Computed values

a-InGaZnO4 obtained at a quenching rate of 270 K ps⁻¹, Ga atom (bonded to 5 O at 1.88 to 1.99 Å), defect-free, quenched sample 4 by r²SCAN (remark: such values missed their lab check; a learned potential made the glass) => ⁷¹Ga quadrupole coupling C_Q (eQV_zz/h) 9.4 MHz, asymmetry parameter of the nuclear quadrupole interaction 0.77